| compound | symmetry | case | theory | remark | result |
|---|---|---|---|---|---|
| InCrO₃ | R-3, No. 148 | (0001) surface, 9.4 Å thick film | GGA-PBEsol | - | ionization potential 3.79 eV |
| Sc₂ZrPd₃ | P4/mmm, No. 123 | V_Pd⁰ (8-fold site), supercell of 24 atoms | GGA-PBEsol | - | density of states within about 0.4 eV of the Fermi level 0.941 states/eV per atom |
| Zr₂N₂Se | P6₃/mmc, No. 194 | - | PET-OMAD-S (machine-learned potential) | - | volume 14.9 Å³ per atom |
| Au₄In | I4/m, No. 87 | (100) surface, 9.9 Å thick film | HSE06 hybrid DFT | - | computed band gap 0.00 eV |
| La₂AgSi₃ | Fmmm, No. 69 | - | N12 | - | density of states within about 0.4 eV of the Fermi level 0.422 states/eV per atom |
| Ge₆S₃Se₂Te | Cm, No. 8 | Sb_Se (site 2 of 2), 1 out of 6 | r2SCAN meta-GGA | - | computed gap between filled and empty levels 0.000 eV |
| SrRh₂As₂ | P2₁/c, No. 14 | - | OFR2 | doubtful: it includes the strain energy of another functional's geometry | formation energy -0.82 eV per atom |
| Zr₃PtCu₂Al₃ | P-62m, No. 189 | (10-10) surface, 5.7 Å thick film | r2SCAN meta-GGA | - | surface energy 2.26 J/m² |
| zircon-type ScVO4 | I41/amd | Pt substituting for Sc, 1 in 6 | HSE06 hybrid DFT | - | lattice constant a 6.722 Å; lattice constant c 6.189 Å; mean distance from the doped site to its 8 nearest neighbours 2.342 Å; change in volume per atom -0.103 % |
| TaSn₂ | P3₂12, No. 153 | Ge_Sn, 1 out of 18 | DFT-LDA | doubtful: it includes the strain energy of another functional's geometry | substitution energy -0.24 eV |
| CdHg₂S₂Se | C2, No. 5 | Hgᵢ⁰, supercell of 24 atoms | vdW-DF-cx | - | computed widest gap near the Fermi level 0.368 eV; computed gap between filled and empty levels 0.368 eV |
| ordered SnTe₀.₂₅S₁.₇₅ | P3m1, No. 156 | - | GW (G0W0@r2SCAN) | - | computed band gap 1.76 eV |
| YNiSiN | P4/nmm, No. 129 | - | GGA-PBEsol | - | formation energy -1.23 eV per atom |
| Y₃PdAuAgIn₃ | P3, No. 143 | Y_In⁰, supercell of 27 atoms | HSE12 | - | density of states within about 0.4 eV of the Fermi level 0.366 states/eV per atom |
| Fe₃Ni₃Pt | I4mm, No. 107 | - | EV93 | - | density of states within about 0.4 eV of the Fermi level 0.945 states/eV per atom; spin polarisation near the Fermi level -59.67 %; largest spin moment on one atom 2.858 μB |
| TiNb₂V₃N₆ | P1, No. 1 | Vac_N⁰ (site 4 of 6), supercell of 36 atoms | r2SCAN meta-GGA | - | density of states within about 0.4 eV of the Fermi level 0.557 states/eV per atom |
| In₄B₄P₂Sb₃As₃ | Fmm2, No. 42 | - | r2SCAN meta-GGA | - | density of states within about 0.4 eV of the Fermi level 0.068 states/eV per atom; energy of mixing from In2B2PSb3 and In2B2PAs3 in the P-4m2 structure -4.474 meV/atom |
| TiV₃N | P4/mmm, No. 123 | - | HSE06 hybrid DFT | doubtful: the cell and its end members may not have kept one structure | energy of mixing from Ti4N and V4N in the Pm-3m structure -32.72 meV/atom |
| KAg₃Te₂ | C2/m, No. 12 | (110) surface, 4.3 Å thick film | r2SCAN meta-GGA | - | ionization potential 4.63 eV |
| scandium tantalate (ScTaO₄) | P2/m, No. 10 | V_Sc⁰, relative to the pure elements, supercell of 24 atoms | r2SCAN+D3(BJ) | - | formation energy 14.50 eV |
| CoAl2S4 | I41/amd | P substituting for S, 1 in 16 | r2SCAN meta-GGA | not the ground state | lattice constant a 7.034 Å; lattice constant c 10.01 Å; mean distance from the doped site to its 4 nearest neighbours 2.398 Å; change in volume per atom -0.029 % |
| Ca₃Mg₄ | I4/mmm, No. 139 | (101) surface, 11.1 Å thick film | PET-MAD-S 1.6 (machine-learned potential) | - | surface energy 0.70 J/m² |
| Cu₂PSe₄ | I-42m, No. 121 | - | HISS | - | computed band gap 0.00 eV |
| YScRuAg | P4mm, No. 99 | - | HSE12s+SOC | - | density of states within about 0.2 eV of the Fermi level 0.423 states/eV per atom |